Calculations on P at a Σ = 11 (332)[1-10] symmetric tilt GB in body-centred cubic Mo (solute at the most compressed Mo site of the GB, 1 atom per 0.93 nm²) with DFT (r2SCAN) (remark: this method missed its lab check) yield a solute segregation energy, referenced to a substitutional site in bulk Mo (negative values favour segregation) of -0.81 eV.